Co(0001) on LaScO3(010) (orthorhombic perovskite structure) was studied in r2SCAN+rVV10, where its separation between the metal and substrate slabs equals 1.55 angstrom.
Within r2SCAN+rVV10, the interface between In(101) and MgO(001) is found to have a separation between the metal and substrate slabs of 3.01 angstrom.
the interface between In(101) and K-terminated KMgF3(001) was studied in r2SCAN+rVV10, where its separation between the metal and substrate slabs equals 3.08 angstrom.
the interface between Cd(0001) and β-gallia-structured Al2O3(100) was studied in r2SCAN+rVV10, where its separation between the metal and substrate slabs equals 3.13 angstrom.
the interface between Tl(0001) and YF3(010) was studied in r2SCAN+rVV10, where its separation between the metal and substrate slabs equals 2.81 angstrom.
Within r2SCAN+rVV10, the interface between Pb(111) and SrO-terminated SrTiO3(001) is found to have a separation between the metal and substrate slabs of 3.01 angstrom.
the 2D heterostructure MoO3/MgAl2S4 was studied in r2SCAN+rVV10 (remark: unreliable, as it has next to no gap), where its separation between the two sheets equals 2.919 angstrom.
Within r2SCAN+rVV10, Au(111) on K-ended KMgF3(001) (cubic perovskite structure) is found to have a separation between the metal and substrate slabs of 3.03 angstrom.
Within r2SCAN+rVV10, the interface between Pb(111) and ZrN(001) (remark: the work of adhesion missed its lab check) is found to have a separation between the metal and substrate slabs of 3.04 angstrom.
Within r2SCAN+rVV10, Al(001) on NaCl(001) (rock salt structure) is found to have a separation between the metal and substrate slabs of 3.51 angstrom.
Within r2SCAN+rVV10, the interface between Al(111) and Sb2O3(100) is found to have a separation between the metal and substrate slabs of 3.00 angstrom.
Within r2SCAN+rVV10, MoO3 on HfSe3 (remark: unreliable, as it has next to no gap) is found to have a separation between the two sheets of 2.953 angstrom.
In(101) on NaCl(110) (rock salt structure) was studied in r2SCAN+rVV10, where its separation between the metal and substrate slabs equals 3.11 angstrom.
the interface between Pt(111) and BaO-terminated BaTiO3(001) was studied in r2SCAN+rVV10, where its separation between the metal and substrate slabs equals 3.21 angstrom.
Within r2SCAN+rVV10, the interface between Be(0001) and K-terminated KMgF3(001) is found to have a separation between the metal and substrate slabs of 3.27 angstrom.
the interface between AgMg(110) and LiAlO2(100) was studied in r2SCAN+rVV10, where its separation between the metal and substrate slabs equals 1.93 angstrom.
single-layer SnS supported on Sb(01-12) was studied in r2SCAN+rVV10, where its sheet-to-surface distance equals 3.211 angstrom.
the interface between Au(001) and quartz-structured SiO2(0001) was studied in r2SCAN+rVV10, where its separation between the metal and substrate slabs equals 3.01 angstrom.
the interface between Ag(111) and quartz-structured SiO2(0001) was studied in r2SCAN+rVV10, where its separation between the metal and substrate slabs equals 3.08 angstrom.